Relaxed structures from a DFT study of Si on P's site at the P core of the Lomer edge dislocation in GaP (F-43m)

They can include metastable forms and reference structures, such as a clean host or a free molecule. Learned potentials proposed many of the starting structures, and made any amorphous part.

The defect in the dipole's cell (Ga280P279Si, charge -1), relaxed in r2SCAN:
560
Lattice="19.1433 -19.3605 -1.9294 19.1434 19.3605 1.9258 0 0 15.4207" pbc="T T T"
Ga 19.17 -17.298 -0.002
P 17.365 -15.867 -0.001
P 21.183 -15.92 -0.002
Ga 19.657 -11.758 -0.002
Ga 23.489 -11.812 -0.011
Ga 15.906 -11.68 -0.011
Ga 12.147 -11.506 -0.002
P 25.493 -10.46 -0.001
P 17.801 -10.351 -0.002
P 21.609 -10.4 0
P 10.207 -10.255 -0.001
P 14.076 -10.264 0
Ga 8.297 -6.413 -0.001
Ga 12.124 -6.411 0
Ga 15.884 -6.309 0.01
Ga 19.589 -6.226 0.009
Ga 23.44 -6.212 0.007
Ga 27.376 -6.126 -0.002
Ga 31.323 -6.125 -0.003
P 10.208 -5.159 -0.001
P 6.46 -5.024 -0.001
P 13.96 -5.024 -0.001
P 17.656 -4.823 -0.019
P 21.469 -4.816 -0.02
P 25.354 -4.772 -0.003
P 33.348 -4.77 -0.003
P 29.352 -4.655 -0.003
Ga 8.998 -1.19 -0.001
Ga 11.419 -1.19 0
Ga 5.325 -0.791 0
Ga 15.088 -0.791 0
Ga 1.47 -0.713 0
Ga 18.947 -0.722 -0.001
Ga 22.832 -0.674 -0.001
Ga 35.873 -0.668 -0.003
Ga 26.782 -0.577 -0.002
Ga 31.923 -0.574 -0.003
P 18.788 -18.647 1.926
Ga 17.586 -14.5 1.926
Ga 21.394 -14.547 1.926
P 23.407 -13.203 1.925
P 19.543 -13.135 1.926
P 15.832 -12.996 1.926
Ga 10.202 -8.962 1.927
Ga 14.059 -8.962 1.926
Ga 17.835 -8.998 1.926
Ga 21.586 -8.984 1.924
Ga 25.493 -9.018 1.925
P 8.268 -7.703 1.927
P 12.13 -7.704 1.926
P 15.934 -7.64 1.926
Si 19.688 -7.587 1.924
P 23.553 -7.625 1.925
P 27.433 -7.563 1.925
Ga 10.209 -3.88 1.927
Ga 6.579 -3.715 1.927
Ga 13.841 -3.715 1.926
Ga 17.467 -3.494 1.926
Ga 21.287 -3.471 1.925
Ga 25.221 -3.376 1.925
Ga 33.481 -3.371 1.925
Ga 29.35 -3.224 1.925
P 8.451 -2.428 1.927
P 11.965 -2.428 1.927
P 4.919 -2.129 1.928
P 15.498 -2.125 1.926
P 19.286 -2.069 1.925
P 23.143 -2.035 1.925
P 35.559 -2.032 1.925
P 27.153 -1.929 1.925
P 31.552 -1.927 1.925
Ga 7.857 1.831 1.927
Ga 12.552 1.832 1.926
Ga 3.884 2.014 1.927
Ga 16.529 2.01 1.926
Ga 20.389 2.055 1.925
Ga 24.175 2.118 1.925
Ga 34.529 2.122 1.924
Ga 27.7 2.575 1.925
Ga 30.999 2.573 1.925
P 10.204 2.986 1.927
P 5.989 3.328 1.927
P 14.424 3.33 1.926
P 18.374 3.44 1.926
P 22.192 3.491 1.926
P 25.757 3.773 1.925
P 32.941 3.769 1.924
P 29.35 4.12 1.925
Ga 8.264 7.417 1.926
Ga 12.144 7.416 1.926
Ga 16.065 7.554 1.926
Ga 19.902 7.588 1.926
Ga 23.65 7.691 1.925
Ga 27.413 7.855 1.925
P 10.208 8.882 1.927
P 14.067 8.903 1.926
P 17.965 8.971 1.926
P 21.737 9.024 1.925
P 25.48 9.1 1.925
Ga 19.967 13.139 1.926
Ga 23.688 13.051 1.925
Ga 16.11 13.152 1.926
P 18.09 14.534 1.926
P 21.901 14.52 1.926
Ga 15.884 -6.31 3.843
Ga 19.59 -6.23 3.841
Ga 23.439 -6.211 3.844
Ga 19.17 -17.298 3.854
P 17.365 -15.867 3.853
P 21.183 -15.92 3.853
Ga 19.657 -11.758 3.853
Ga 23.488 -11.811 3.861
Ga 15.906 -11.679 3.864
Ga 12.148 -11.506 3.855
P 25.492 -10.459 3.851
P 17.802 -10.352 3.855
P 21.608 -10.399 3.85
P 10.207 -10.254 3.854
P 14.076 -10.263 3.853
Ga 8.297 -6.413 3.855
Ga 12.123 -6.411 3.853
Ga 27.377 -6.126 3.851
Ga 31.323 -6.125 3.852
P 10.208 -5.159 3.855
P 6.46 -5.024 3.855
P 13.96 -5.024 3.853
P 17.658 -4.826 3.868
P 21.468 -4.816 3.87
P 25.354 -4.772 3.853
P 33.348 -4.77 3.852
P 29.353 -4.655 3.853
Ga 8.998 -1.189 3.854
Ga 11.419 -1.19 3.854
Ga 5.325 -0.79 3.855
Ga 15.088 -0.791 3.852
Ga 1.47 -0.712 3.855
Ga 18.947 -0.722 3.852
Ga 22.833 -0.674 3.852
Ga 35.873 -0.667 3.852
Ga 26.782 -0.577 3.852
Ga 31.923 -0.574 3.852
P 7.426 0.514 3.855
P 12.986 0.518 3.854
P 3.52 0.665 3.855
P 16.895 0.666 3.853
P 20.77 0.711 3.853
P 24.658 0.786 3.853
P 34.046 0.787 3.852
P 28.229 1.294 3.853
P 30.469 1.293 3.852
Ga 10.202 4.453 3.854
Ga 6.147 4.715 3.855
Ga 14.261 4.713 3.854
Ga 18.161 4.806 3.853
Ga 21.975 4.852 3.853
Ga 25.659 5.094 3.852
Ga 33.043 5.092 3.852
Ga 29.351 5.368 3.852
P 8.245 5.97 3.854
P 12.166 5.97 3.854
P 16.151 6.158 3.854
P 20.015 6.22 3.853
P 23.721 6.366 3.853
P 27.418 6.573 3.853
P 31.283 6.571 3.852
Ga 10.213 10.328 3.854
Ga 14.077 10.336 3.854
Ga 17.961 10.362 3.854
Ga 21.734 10.364 3.853
Ga 25.488 10.394 3.853
P 16.03 11.748 3.854
P 23.609 11.736 3.853
P 12.147 11.798 3.854
P 19.868 11.77 3.853
Ga 18.274 15.91 3.854
Ga 22.094 15.878 3.854
P 20.274 17.296 3.854
P 18.788 -18.648 5.781
Ga 21.394 -14.552 5.782
Ga 17.584 -14.506 5.782
P 23.41 -13.212 5.785
P 19.542 -13.14 5.779
P 15.827 -13.006 5.789
Ga 10.212 -8.961 5.781
Ga 14.076 -8.966 5.777
Ga 17.833 -8.997 5.771
Ga 21.586 -9.001 5.771
Ga 25.475 -9.026 5.777
Ga 29.346 -9.033 5.779
P 8.275 -7.704 5.782
P 12.146 -7.703 5.78
P 15.952 -7.624 5.777
P 19.69 -7.58 5.794
P 23.525 -7.614 5.777
P 27.414 -7.565 5.779
Ga 10.208 -3.88 5.782
Ga 6.578 -3.715 5.782
Ga 13.84 -3.715 5.779
Ga 17.455 -3.477 5.78
Ga 21.295 -3.448 5.78
Ga 25.222 -3.374 5.779
Ga 33.481 -3.371 5.78
Ga 29.351 -3.223 5.78
P 8.451 -2.427 5.782
P 11.964 -2.428 5.782
P 4.919 -2.129 5.783
P 15.49 -2.117 5.786
P 19.284 -2.064 5.784
P 23.151 -2.023 5.787
P 35.559 -2.032 5.779
P 27.153 -1.928 5.781
P 31.552 -1.927 5.78
Ga 7.856 1.831 5.782
Ga 12.552 1.833 5.781
Ga 3.884 2.014 5.783
Ga 16.529 2.011 5.78
Ga 20.389 2.056 5.78
Ga 24.175 2.119 5.78
Ga 34.529 2.122 5.78
Ga 27.7 2.575 5.78
Ga 31 2.573 5.78
P 10.204 2.986 5.782
P 5.989 3.328 5.782
P 14.424 3.33 5.781
P 18.374 3.44 5.781
P 22.192 3.492 5.781
P 25.757 3.773 5.78
P 32.941 3.769 5.78
P 29.35 4.12 5.78
Ga 8.263 7.417 5.782
Ga 12.144 7.416 5.782
Ga 16.065 7.554 5.781
Ga 19.902 7.588 5.781
Ga 23.65 7.691 5.78
Ga 27.413 7.856 5.78
P 10.208 8.882 5.781
P 14.066 8.904 5.781
P 17.965 8.971 5.781
P 21.737 9.024 5.78
P 25.48 9.1 5.78
Ga 19.966 13.14 5.781
Ga 23.688 13.051 5.781
Ga 16.11 13.152 5.782
P 18.09 14.534 5.781
P 21.901 14.52 5.781
Ga 19.169 -17.301 7.71
P 17.365 -15.87 7.709
P 21.183 -15.923 7.709
Ga 19.654 -11.772 7.707
Ga 23.487 -11.808 7.707
Ga 15.911 -11.67 7.709
Ga 12.15 -11.505 7.709
P 25.488 -10.458 7.707
P 21.592 -10.39 7.706
P 10.21 -10.253 7.709
P 14.08 -10.259 7.708
P 17.819 -10.336 7.706
Ga 8.299 -6.413 7.709
Ga 12.125 -6.413 7.708
Ga 15.878 -6.311 7.705
Ga 19.593 -6.231 7.712
Ga 23.443 -6.213 7.704
Ga 27.374 -6.128 7.707
Ga 31.321 -6.126 7.707
P 10.21 -5.16 7.709
P 6.461 -5.025 7.71
P 13.96 -5.022 7.708
P 17.66 -4.837 7.708
P 21.467 -4.826 7.708
P 25.352 -4.772 7.707
P 33.347 -4.771 7.707
P 29.35 -4.657 7.707
Ga 8.998 -1.19 7.71
Ga 11.419 -1.19 7.709
Ga 5.325 -0.79 7.71
Ga 15.085 -0.786 7.711
Ga 1.47 -0.713 7.71
Ga 18.946 -0.716 7.708
Ga 22.834 -0.665 7.711
Ga 35.873 -0.668 7.707
Ga 26.781 -0.576 7.708
Ga 31.923 -0.574 7.707
P 7.426 0.513 7.71
P 12.984 0.52 7.711
P 3.52 0.665 7.71
P 16.894 0.668 7.709
P 20.77 0.715 7.71
P 24.66 0.791 7.711
P 34.046 0.786 7.707
P 28.228 1.295 7.708
P 30.469 1.293 7.708
Ga 10.203 4.452 7.709
Ga 6.15 4.709 7.713
Ga 14.261 4.714 7.709
Ga 18.161 4.807 7.708
Ga 21.975 4.853 7.708
Ga 25.66 5.096 7.707
Ga 33.038 5.086 7.712
Ga 29.351 5.367 7.708
P 8.246 5.969 7.71
P 12.166 5.97 7.709
P 16.151 6.159 7.709
P 20.015 6.221 7.708
P 23.721 6.367 7.708
P 27.418 6.574 7.708
P 31.282 6.57 7.708
Ga 14.072 10.336 7.709
Ga 17.96 10.361 7.709
Ga 21.735 10.364 7.708
Ga 25.492 10.394 7.708
P 16.028 11.747 7.709
P 23.612 11.735 7.708
P 12.14 11.797 7.709
P 19.868 11.77 7.709
Ga 18.274 15.91 7.709
Ga 22.094 15.878 7.709
P 20.274 17.296 7.708
P 18.788 -18.65 9.636
Ga 21.393 -14.553 9.636
Ga 17.583 -14.507 9.636
P 23.404 -13.205 9.636
P 19.541 -13.14 9.636
P 15.835 -12.996 9.637
Ga 10.213 -8.961 9.637
Ga 14.074 -8.966 9.637
Ga 17.826 -9 9.637
Ga 21.594 -9.004 9.636
Ga 25.477 -9.027 9.635
Ga 29.346 -9.034 9.635
P 8.275 -7.704 9.637
P 12.146 -7.702 9.637
P 15.951 -7.623 9.637
P 19.691 -7.592 9.637
P 23.527 -7.614 9.636
P 27.414 -7.565 9.635
Ga 10.21 -3.881 9.637
Ga 6.579 -3.716 9.637
Ga 13.842 -3.716 9.637
Ga 17.466 -3.487 9.636
Ga 21.287 -3.456 9.635
Ga 25.22 -3.375 9.635
Ga 33.48 -3.373 9.635
Ga 29.349 -3.225 9.635
P 8.452 -2.43 9.636
P 11.965 -2.428 9.637
P 4.919 -2.13 9.638
P 15.497 -2.124 9.636
P 19.284 -2.064 9.636
P 23.144 -2.03 9.636
P 35.558 -2.033 9.634
P 27.151 -1.929 9.635
P 31.551 -1.928 9.634
Ga 7.858 1.829 9.639
Ga 12.549 1.835 9.637
Ga 3.884 2.012 9.639
Ga 16.528 2.013 9.636
Ga 20.389 2.06 9.636
Ga 24.177 2.124 9.636
Ga 34.528 2.119 9.635
Ga 27.699 2.576 9.635
Ga 30.998 2.57 9.638
P 10.204 2.986 9.637
P 5.99 3.325 9.639
P 14.423 3.331 9.637
P 18.373 3.442 9.636
P 22.193 3.495 9.636
P 25.758 3.777 9.636
P 32.939 3.765 9.639
P 29.35 4.12 9.636
Ga 8.262 7.416 9.637
Ga 12.142 7.416 9.637
Ga 16.064 7.555 9.636
Ga 19.902 7.588 9.636
Ga 23.651 7.692 9.636
Ga 27.415 7.857 9.636
P 10.205 8.882 9.637
P 14.065 8.904 9.637
P 17.965 8.971 9.637
P 21.738 9.024 9.636
P 25.482 9.101 9.636
Ga 19.966 13.139 9.636
Ga 23.688 13.051 9.635
Ga 16.109 13.152 9.637
P 18.09 14.533 9.636
P 21.901 14.52 9.636
Ga 19.169 -17.302 11.563
P 17.364 -15.87 11.563
P 21.183 -15.923 11.563
Ga 19.654 -11.771 11.565
Ga 23.487 -11.808 11.564
Ga 15.911 -11.67 11.565
Ga 12.15 -11.505 11.565
P 25.488 -10.458 11.564
P 21.592 -10.39 11.566
P 10.21 -10.253 11.565
P 14.08 -10.259 11.566
P 17.819 -10.336 11.568
Ga 8.299 -6.413 11.565
Ga 12.125 -6.413 11.566
Ga 15.878 -6.311 11.569
Ga 19.593 -6.231 11.561
Ga 23.443 -6.213 11.567
Ga 27.374 -6.128 11.564
Ga 31.321 -6.126 11.563
P 10.21 -5.16 11.565
P 6.461 -5.025 11.565
P 13.96 -5.022 11.565
P 17.66 -4.837 11.564
P 21.467 -4.826 11.563
P 25.352 -4.772 11.563
P 33.347 -4.771 11.563
P 29.349 -4.657 11.563
Ga 8.998 -1.192 11.564
Ga 11.419 -1.191 11.565
Ga 5.325 -0.792 11.565
Ga 15.084 -0.786 11.561
Ga 1.47 -0.715 11.565
Ga 18.946 -0.716 11.564
Ga 22.834 -0.665 11.56
Ga 35.873 -0.67 11.562
Ga 26.78 -0.576 11.563
Ga 31.922 -0.576 11.562
P 7.427 0.511 11.565
P 12.983 0.52 11.562
P 3.52 0.663 11.565
P 16.893 0.668 11.562
P 20.77 0.715 11.562
P 24.659 0.791 11.561
P 34.046 0.783 11.562
P 28.225 1.294 11.562
P 30.465 1.289 11.563
Ga 10.202 4.452 11.565
Ga 6.147 4.712 11.565
Ga 14.261 4.714 11.565
Ga 18.161 4.807 11.564
Ga 21.976 4.853 11.564
Ga 25.661 5.097 11.564
Ga 33.043 5.092 11.563
Ga 29.353 5.368 11.563
P 8.244 5.97 11.565
P 12.165 5.97 11.565
P 16.151 6.159 11.564
P 20.015 6.221 11.564
P 23.722 6.368 11.564
P 27.42 6.574 11.564
P 31.285 6.573 11.563
Ga 14.072 10.335 11.564
Ga 17.96 10.362 11.564
Ga 21.735 10.364 11.563
Ga 25.493 10.394 11.563
P 16.027 11.747 11.564
P 23.612 11.735 11.563
P 12.139 11.797 11.564
P 19.868 11.77 11.564
Ga 18.274 15.909 11.564
Ga 22.094 15.878 11.564
P 20.274 17.295 11.563
P 18.788 -18.648 13.492
Ga 21.394 -14.552 13.49
Ga 17.584 -14.506 13.49
P 23.41 -13.213 13.486
P 19.542 -13.14 13.493
P 15.827 -13.006 13.485
Ga 10.212 -8.961 13.493
Ga 14.076 -8.966 13.496
Ga 17.833 -8.997 13.503
Ga 21.587 -9.001 13.501
Ga 25.476 -9.026 13.494
Ga 29.346 -9.033 13.491
P 8.275 -7.704 13.493
P 12.145 -7.703 13.493
P 15.952 -7.624 13.497
P 19.69 -7.58 13.479
P 23.526 -7.615 13.494
P 27.415 -7.564 13.491
Ga 10.208 -3.88 13.493
Ga 6.578 -3.716 13.492
Ga 13.84 -3.715 13.495
Ga 17.454 -3.475 13.491
Ga 21.295 -3.447 13.49
Ga 25.222 -3.374 13.492
Ga 33.481 -3.372 13.49
Ga 29.351 -3.224 13.49
P 8.451 -2.428 13.492
P 11.963 -2.428 13.492
P 4.919 -2.13 13.493
P 15.488 -2.116 13.486
P 19.284 -2.063 13.488
P 23.151 -2.023 13.484
P 35.559 -2.033 13.49
P 27.153 -1.928 13.49
P 31.552 -1.928 13.49
Ga 7.858 1.829 13.491
Ga 12.553 1.832 13.492
Ga 3.884 2.012 13.492
Ga 16.529 2.01 13.492
Ga 20.389 2.057 13.492
Ga 24.175 2.118 13.491
Ga 34.528 2.119 13.489
Ga 27.698 2.575 13.49
Ga 30.997 2.57 13.488
P 10.205 2.985 13.492
P 5.99 3.325 13.49
P 14.424 3.33 13.492
P 18.374 3.44 13.491
P 22.192 3.492 13.491
P 25.756 3.773 13.491
P 32.939 3.764 13.487
P 29.35 4.119 13.489
Ga 8.262 7.416 13.493
Ga 12.142 7.416 13.492
Ga 16.064 7.554 13.492
Ga 19.902 7.588 13.492
Ga 23.651 7.692 13.491
Ga 27.416 7.857 13.491
P 10.205 8.882 13.492
P 14.065 8.904 13.492
P 17.965 8.971 13.492
P 21.738 9.025 13.491
P 25.482 9.101 13.491
Ga 19.966 13.139 13.492
Ga 23.688 13.051 13.491
Ga 16.109 13.152 13.492
P 18.09 14.533 13.492
P 21.901 14.52 13.491
P 7.426 0.513 15.42
P 12.986 0.518 15.42
P 3.519 0.665 15.421
P 16.895 0.666 15.419
P 20.77 0.711 15.418
P 24.657 0.786 15.419
P 34.046 0.785 15.418
P 28.228 1.294 15.418
P 30.468 1.292 15.418
Ga 10.203 4.452 15.419
Ga 6.151 4.709 15.417
Ga 14.262 4.713 15.419
Ga 18.161 4.806 15.419
Ga 21.975 4.852 15.419
Ga 25.659 5.094 15.418
Ga 33.038 5.086 15.413
Ga 29.35 5.367 15.417
P 8.246 5.968 15.42
P 12.166 5.969 15.42
P 16.151 6.158 15.419
P 20.015 6.22 15.419
P 23.721 6.366 15.418
P 27.417 6.573 15.418
P 31.282 6.57 15.417
Ga 14.072 10.335 15.42
Ga 17.96 10.362 15.42
Ga 21.735 10.364 15.419
Ga 25.492 10.394 15.419
P 16.028 11.747 15.42
P 23.612 11.736 15.419
P 12.14 11.797 15.42
P 19.868 11.77 15.419
Ga 18.274 15.909 15.419
Ga 22.094 15.878 15.419
P 20.274 17.295 15.419
